Computed values

Crystal & Symmetry & System & Theory & Remark & Result \\
\hline
YLuRu4Ge2Si2 & Amm2, #38 & - & r2SCAN+SOC & - & formation energy -0.82 eV per atom \\
Ti5Ir & Cmmm, #65 & - & HSE06 & - & density of states within about 0.2 eV of the Fermi level 0.821 states/eV per atom \\
Nb2Pt & I4/mcm, #140 & under biaxial strain of +1.6% in the (001) plane & PBEsol & - & lowest optical phonon at the zone centre (negative if imaginary) 84.34 cm⁻¹ \\
Co2STe & P-4m2, #115 & - & r2SCAN-L & - & volume 17.8 Å³ per atom \\
SnSiGe2 & Fmm2, #42 & under biaxial strain of +3% in the (010) plane & r²SCAN & - & longest distance from Si to its first shell of neighbours 2.616 Å; strain normal to the (010) plane -2.593 % \\
Na2Li4AsSb & Pmm2 & - & PBEsol & - & electron effective mass 0.23 electron masses \\
YHBrI & P63mc, #186 & pressurized to 1 GPa & MACE-MPA-0+D3(BJ) (machine-learned potential) & without LO-TO splitting & highest zone-center phonon 1001 cm⁻¹ \\
MnCuSe2 & P-4m2 & - & r2SCAN+rVV10 & - & elastic constant C12 19.88 GPa; elastic constant C13 19.79 GPa; elastic constant C33 32.11 GPa; elastic constant C44 9.65 GPa; largest spin moment on one atom 3.993 μB; Poisson's ratio (Hill average) 0.290 \\
LiAgAl2S4 & I-42m, #121 & - & PET-OMat-S (machine-learned potential) & - & volume 20.7 Å³ per atom \\
Sc3LiAl2 & P4/mmm, #123 & - & PBEsol & - & formation energy -0.28 eV per atom \\
MgHgSe2 & R3m, #160 & - & r²SCAN & - & formation energy -0.85 eV per atom \\
CoPdNi2 & R3m, #160 & - & PBEsol & without LO-TO splitting & highest zone-center phonon 307 cm⁻¹ \\